Calculations on a S$_{Se}$ (q = 0) center (site 3 of 3) in monoclinic Cd$_{3}$ZnSSe$_{3}$ (#6) (periodic cell with 32 atoms) with HSE06 yield a computed width of the largest electronic gap close to E$_{F}$ of 1.660 eV and a computed E$_{gap}$ (HOMO-LUMO) of 1.660 eV.